First-principles data

B2GP-PLYP-D3(BJ)//ωB97X-D3(BJ) gives the gas-phase dissociation BMe2(OCH2CF3) → BMe2 + OCH2CF3 (remark: not checked against measurements) a 0 K bond dissociation energy of 5.89 eV.
ωB97M-V//ωB97X-D3(BJ) predicts that the gas-phase dissociation YI2 → YI + I (remark: not checked against measurements) has a 0 K bond dissociation energy of 3.44 eV.
PBE0-D3(BJ)//ωB97X-D3(BJ) gives the removal of NH$_{2}$ from gaseous CrO$_{2}$(NH$_{2}$)$_{2}$ to leave CrO$_{2}$(NH$_{2}$) (remark: not checked against measurements; the double hybrid and the other functionals disagree; a structure keeps a stray imaginary mode) a 0 K bond dissociation energy of 2.57 eV.
ωB97M-V//ωB97X-D3(BJ) gives the gas-phase dissociation FeCpEt(CO) → FeCpEt + CO (remark: not checked against measurements; a ground state's spin is unsure) a 0 K bond dissociation energy of 0.64 eV.
ωB97M-V//ωB97X-D3(BJ) gives the gas-phase dissociation Mo(CO)2(N2) → Mo(CO)2 + N2 (remark: not checked against measurements; a ground state's spin is unsure) a 0 K bond dissociation energy of 1.13 eV.
PBE0-D3(BJ)//ωB97X-D3(BJ) predicts that the dissociation of SiF$_{2}$BrI into SiF$_{2}$I and Br in the gas phase (remark: not checked against measurements) has a 0 K bond dissociation energy of 3.93 eV.
ωB97M-V//ωB97X-D3(BJ) predicts that the gas-phase dissociation MgEtCl → MgCl + C2H5 (remark: not checked against measurements) has a 0 K bond dissociation energy of 2.49 eV.
r2SCAN-D4//ωB97X-D3(BJ) predicts that the gas-phase dissociation AsH2(iPr) → AsH2 + iPr (remark: not checked against measurements) has a 0 K bond dissociation energy of 2.20 eV.
PBE0-D3(BJ)//ωB97X-D3(BJ) gives the gas-phase dissociation HfOBr → HfO + Br (remark: not checked against measurements) a 0 K bond dissociation energy of 3.77 eV.
PBE0-D3(BJ)//ωB97X-D3(BJ) predicts that the gas-phase dissociation InF3(thf) → InF2(thf) + F (thf: tetrahydrofuran) (remark: not checked against measurements) has a 0 K bond dissociation energy of 4.57 eV.
CCSD(T)//ωB97X-D3(BJ) predicts that the dissociation of GeFI$_{2}$ into GeI$_{2}$ and F in the gas phase (remark: not checked against measurements) has a 0 K bond dissociation energy of 3.45 eV.
B2GP-PLYP-D3(BJ)//ωB97X-D3(BJ) predicts that the dissociation of GeH(SiH$_{3}$) into Ge(SiH$_{3}$) and H in the gas phase (remark: not checked against measurements) has a 0 K bond dissociation energy of 2.81 eV.
CCSD(T)//ωB97X-D3(BJ) predicts that the dissociation of BBrI$_{2}$ into BBrI and I in the gas phase (remark: not checked against measurements) has a 0 K bond dissociation energy of 3.29 eV.
B2GP-PLYP-D3(BJ)//ωB97X-D3(BJ) predicts that the gas-phase dissociation ZnMe(hmds) → ZnMe + hmds (hmds: bis(trimethylsilyl)amido) (remark: not checked against measurements) has a 0 K bond dissociation energy of 4.18 eV.
B2GP-PLYP-D3(BJ)//ωB97X-D3(BJ) predicts that the gas-phase dissociation Al(OMe)3 → Al(OMe)2 + OCH3 (remark: not checked against measurements) has a 0 K bond dissociation energy of 4.89 eV.
B2GP-PLYP-D3(BJ)//ωB97X-D3(BJ) gives the gas-phase dissociation Si(CH2Ph)F3 → Si(CH2Ph)F2 + F (remark: not checked against measurements) a 0 K bond dissociation energy of 6.95 eV.
CCSD(T)//ωB97X-D3(BJ) predicts that the removal of N$_{2}$ from gaseous Ir(CO)(N$_{2}$) to leave Ir(CO) (remark: not checked against measurements) has a 0 K bond dissociation energy of 1.04 eV.
B2GP-PLYP-D3(BJ)//ωB97X-D3(BJ) gives the gas-phase dissociation NHiPr → (CH3)2CNH + H (parent molecule: isopropylaminyl radical) (remark: not checked against measurements) a 0 K bond dissociation energy of 0.93 eV.
B2GP-PLYP-D3(BJ)//ωB97X-D3(BJ) gives the gas-phase dissociation CF3CF2CHF2 → n-C3F7 + H (parent molecule: 1,1,1,2,2,3,3-heptafluoropropane) (remark: not checked against measurements) a 0 K bond dissociation energy of 4.25 eV.
CCSD(T)//ωB97X-D3(BJ) predicts that the removal of CO from gaseous RhF(CO)$_{2}$ to leave RhF(CO) (remark: not checked against measurements; a ground state's spin is unsure) has a 0 K bond dissociation energy of 1.93 eV.
r2SCAN-D4//ωB97X-D3(BJ) gives the gas-phase dissociation Si(NMe2)2(OEt) → Si(NMe2)2 + OEt (remark: not checked against measurements; a structure keeps a stray imaginary mode) a 0 K bond dissociation energy of 2.92 eV.
ωB97M-V//ωB97X-D3(BJ) predicts that the gas-phase dissociation Ta(NMe2)5 → Ta(NMe2)4 + NMe2 (remark: not checked against measurements) has a 0 K bond dissociation energy of 2.83 eV.
B2GP-PLYP-D3(BJ)//ωB97X-D3(BJ) predicts that the gas-phase dissociation SiEt4 → SiEt3 + C2H5 (remark: not checked against measurements) has a 0 K bond dissociation energy of 3.68 eV.
PBE0-D3(BJ)//ωB97X-D3(BJ) gives the dissociation of gaseous RhCl₂(NH₂) into RhCl₂ and NH₂ (remark: not checked against measurements; a ground state's spin is unsure) a 0 K bond dissociation energy of 2.09 eV.